DFT results

With DD-r2SCAN, we obtain for a S–S defect pair (SSi–SSi) in diamond cubic Si (Fd-3m) (net magnetization 1 μB (q = +1), 0 μB (q = 0)) (remark: depends on the cell's size) an offset ΔQ of the potential energy curve minima for charge states +1 and 0 of 0.43 amu^½ Å and a maximum displacement of any atom between the q = +1 and q = 0 geometries of 0.02 Å.
Calculations on Mn on Ga's site next to S on N's site in wurtzite GaN (P63mc) (net spin 4 μB at charge +1 and 5 μB at charge 0, in a metastable form at charge +1) with HISS yield an offset ΔQ of the potential energy curve minima for charge states +1 and 0 of 1.55 amu^½ Å and a maximum displacement of any atom between the q = +1 and q = 0 geometries of 0.17 Å.